crystal & space group & case & theory & remark & result \\
\hline
Pt4NiCu5 & P4/mmm, no. 123 & +2% biaxial strain in the (001) plane, other dimensions held & PET-OMat-S (machine-learned potential) & - & strain energy 12.49 meV per atom; mean in-plane stress (negative in compression) 7.118 GPa \\
Nb2Re2S5Te3 & P3m1, no. 156 & -1% biaxial strain in the (0001) plane & rev-vdW-DF2 & - & volume per atom 20.1 Å3/atom \\
C6H16CoN10O8 & P-1, no. 2 & +1.2% biaxial strain in the (001) plane & optPBE-vdW & - & maximum local spin moment 2.639 Bohr magnetons \\
Mg3CdZn2S6 & Cm, no. 8 & - & GGA-PBEsol & - & E_f -1.07 eV per atom \\
TaMoCo4 & P-3m1 & - & GGA-PBEsol & doubtful: two programs disagree under PBEsol & magnetic moment 0.09 Bohr magnetons per atom \\
Rb4ZnCdSiSn & Cm, no. 8 & - & GGA-PBEsol & - & hole effective mass mh* harmonically averaged over directions 1.044 m_e \\
Mo3Al4 & I4/mmm, no. 139 & - & SevenNet-l3i5 (machine-learned potential) & - & VRH shear modulus G 34.95 GPa; VRH-averaged elastic modulus E 97.37 GPa; C11 187.3 GPa; C12 150.2 GPa; C13 116.3 GPa; C33 222.7 GPa \\
Ag2CrO2 & P-3m1 & spins up-up-down & HSE & - & maximum local spin moment 2.772 Bohr magnetons \\